First-principles data

Nb2Ni (Fmmm) was studied in GGA-PBEsol (remark: without LO-TO splitting), where its top optical phonon equals 236 cm-1.

Within r2SCAN+D3(BJ)-ATM, SrCa3O4 (Pm-3m) (+1% biaxial strain in the (001) plane) (remark: without LO-TO splitting) is found to have a top optical phonon of 418 cm-1.

Within r²SCAN, zinc-blende CdSe (F-43m) (-0.8% uniaxial strain along [111]) (remark: without LO-TO splitting) is found to have a top optical phonon of 165 cm-1. When unstrained CdSe (zincblende, F-43m) is measured, the zone-centre TO phonon is 169 cm⁻¹ (300 K).

TiGaSi (Cmcm) (+2.4% biaxial strain in the (001) plane) was studied in r²SCAN (remark: without LO-TO splitting), where its top optical phonon equals 400 cm-1.

ZrAuZn4 (P6/mmm) (-0.8% biaxial strain in the (11-20) plane) was studied in r²SCAN (remark: without LO-TO splitting), where its top optical phonon equals 228 cm-1.

Within r²SCAN, Cu2InGaTe4 (I-42m) (+1.5% biaxial strain in the (001) plane, other dimensions held) (remark: without LO-TO splitting) is found to have a top optical phonon of 204 cm-1.

NbRuCuAl (F-43m) was studied in r²SCAN (remark: without LO-TO splitting), where its top optical phonon equals 287 cm-1.

Within HSE06, Mn2B (I4/mcm) (+1% biaxial strain in the (100) plane) (remark: without LO-TO splitting) is found to have a top optical phonon of 629 cm-1.